Simulation summary

gas-phase reaction Ru(PhEt)(cod) → Ru(cod) + PhEt, PhEt: ethylbenzene, cod: 1,5-cyclooctadiene by PBE0-D3(BJ) -> shortest Ru-C distance to the leaving ligand in the reactant 2.180 Å, longest Ru-C distance to the leaving ligand in the reactant 2.260 Å, total Wiberg-Mayer bond order to the leaving ligand 1.67, Bader charge on the leaving ligand in the reactant -0.15 e, electronic dissociation energy to unrelaxed fragments 296 kJ/mol
gas-phase reaction Ru(PhEt)(chd) → Ru(PhEt) + chd, PhEt: ethylbenzene, chd: 1,3-cyclohexadiene by PBE0-D3(BJ) -> shortest Ru-C distance to the leaving ligand in the reactant 2.118 Å, longest Ru-C distance to the leaving ligand in the reactant 2.153 Å, total Wiberg-Mayer bond order to the leaving ligand 1.97, Bader charge on the leaving ligand in the reactant -0.42 e, electronic dissociation energy to unrelaxed fragments 547 kJ/mol
gas-phase reaction Ru(MeCp)(dmpd) → Ru(MeCp) + dmpd, dmpd: 2,4-dimethylpentadienyl by PBE0-D3(BJ) -> shortest Ru-C distance to the leaving ligand in the reactant 2.147 Å, longest Ru-C distance to the leaving ligand in the reactant 2.172 Å, total Wiberg-Mayer bond order to the leaving ligand 2.09, Bader charge on the leaving ligand in the reactant -0.40 e, electronic dissociation energy to unrelaxed fragments 659 kJ/mol
gas-phase reaction Ru(MeCp)2 → Ru(MeCp) + MeCp by PBE0-D3(BJ) -> shortest Ru-C distance to the leaving ligand in the reactant 2.168 Å, longest Ru-C distance to the leaving ligand in the reactant 2.176 Å, total Wiberg-Mayer bond order to the leaving ligand 1.71, Bader charge on the leaving ligand in the reactant -0.30 e, electronic dissociation energy to unrelaxed fragments 616 kJ/mol
gas-phase reaction Ru(EtCp)Et(CO)2 → RuEt(CO)2 + EtCp by PBE0-D3(BJ) -> shortest Ru-C distance to the leaving ligand in the reactant 2.251 Å, longest Ru-C distance to the leaving ligand in the reactant 2.285 Å, total Wiberg-Mayer bond order to the leaving ligand 1.09, Bader charge on the leaving ligand in the reactant -0.20 e, electronic dissociation energy to unrelaxed fragments 494 kJ/mol